YCuInGa4 (space group P4/mmm) by HSE06 hybrid DFT (remark: doubtful: differences from other cells or methods may come from unequal k-meshes, smearings or other settings) → near-Fermi-level density of states (DOS, window half-width ≈ 0.2 eV) 0.325 states/eV per atom
bcc Ba, (001) in-plane biaxial strain of -1.5% by r2SCAN meta-GGA → near-Fermi-level density of states (DOS, window half-width ≈ 0.2 eV) 1.252 states/eV per atom, Fermi-surface average of v$_{F}$ 3.932 10⁵ m/s, intraband plasma frequency ω$_{p}$ (isotropic average) 2.944 eV, intraband plasma frequency ω$_{p}$ (E ∥ ab) 2.919 eV, ħω_p,c 2.993 eV, direction-averaged resistivity scaling figure of merit (ρ$_{0λ}$) 24.89 10⁻¹⁶ Ω m²
Y2CoZnC (space group P4/mmm) by r2SCAN meta-GGA → near-Fermi-level density of states (DOS, window half-width ≈ 0.2 eV) 0.554 states/eV per atom, intraband plasma frequency ω$_{p}$ (isotropic average) 4.068 eV, intraband plasma frequency ω$_{p}$ (E ∥ ab) 3.421 eV, ħω_p,c 5.123 eV, direction-averaged resistivity scaling figure of merit (ρ$_{0λ}$) 13.35 10⁻¹⁶ Ω m², bulk resistivity × MFP, basal plane 19.03 10⁻¹⁶ Ω m²
ScPd$_{5}$Al$_{4}$ (space group #123) by HSE06 hybrid DFT → near-Fermi-level density of states (DOS, window half-width ≈ 0.2 eV) 0.337 states/eV per atom
SrScPt2Ga2 (space group P-3m1) by optB88-vdW → near-Fermi-level density of states (DOS, window half-width ≈ 0.2 eV) 0.587 states/eV per atom
Sc$_{2}$Co$_{2}$Al (space group #71) by DFT (PBEsol) → near-Fermi-level density of states (DOS, window half-width ≈ 0.2 eV) 0.806 states/eV per atom, arithmetic mean of the Voigt and Reuss shear moduli 41.82 GPa, VRH-averaged elastic modulus E 112.9 GPa, Poisson's ratio (Voigt–Reuss–Hill average) 0.349, aggregate compressional wave velocity V$_{P}$ 5.966 km s⁻¹, S-wave velocity of the polycrystalline material 2.870 km s⁻¹
Y$_{3}$Zn$_{2}$Ga (space group #123) by GAM → near-Fermi-level density of states (DOS, window half-width ≈ 0.2 eV) 0.833 states/eV per atom
Mo$_{3}$Co$_{2}$Ni (space group #187), lattice fixed to that of Mo$_{3}$Ru$_{2}$Ni by DFT (PBEsol) → near-Fermi-level density of states (DOS, window half-width ≈ 0.2 eV) 1.103 states/eV per atom, spin polarisation of the electronic states near the Fermi level -11.83 %, maximum local spin moment 0.665 μB
VFe$_{2}$Cu (space group #119) by DFT (PBEsol) (remark: doubtful) → near-Fermi-level density of states (DOS, window half-width ≈ 0.2 eV) 0.760 states/eV per atom, Fermi-surface average of v$_{F}$ 3.008 10⁵ m/s, spin polarisation of the electronic states near the Fermi level -44.23 %, arithmetic mean of the Voigt and Reuss shear moduli 74.50 GPa, VRH-averaged elastic modulus E 198.9 GPa, C11 238.6 GPa
Ta$_{2}$SiGe (space group #38) by MN12-L → near-Fermi-level density of states (DOS, window half-width ≈ 0.2 eV) 0.580 states/eV per atom
Rb$_{2}$InBi (space group #63) by r2SCAN meta-GGA → near-Fermi-level density of states (DOS, window half-width ≈ 0.2 eV) 0.780 states/eV per atom
Ca4Pt (space group Pm-3m), on the lattice of Ca4Ni by r2SCAN meta-GGA → near-Fermi-level density of states (DOS, window half-width ≈ 0.2 eV) 0.627 states/eV per atom
GaInNAs (space group Pmn21), -3% biaxial strain in the (001) plane by optB88-vdW → near-Fermi-level density of states (DOS, window half-width ≈ 0.2 eV) 0.039 states/eV per atom, strain energy per atom 13.30 meV atom⁻¹, mean in-plane normal stress in the tension-positive convention -3.726 GPa
BaCuGe$_{3}$ (space group #107) by HSE06 hybrid DFT → near-Fermi-level density of states (DOS, window half-width ≈ 0.2 eV) 0.168 states/eV per atom
IrPtSi$_{2}$ (space group #31) by vdW-DF-cx → near-Fermi-level density of states (DOS, window half-width ≈ 0.2 eV) 0.134 states/eV per atom
ZrPt$_{2}$Cu (space group #139) by r2SCAN meta-GGA → near-Fermi-level density of states (DOS, window half-width ≈ 0.2 eV) 0.380 states/eV per atom, Fermi-surface average of v$_{F}$ 5.644 10⁵ m/s, intraband plasma frequency ω$_{p}$ (isotropic average) 4.830 eV, intraband plasma frequency ω$_{p}$ (E ∥ ab) 4.256 eV, ħω_p,c 5.812 eV, direction-averaged resistivity scaling figure of merit (ρ$_{0λ}$) 13.47 10⁻¹⁶ Ω m²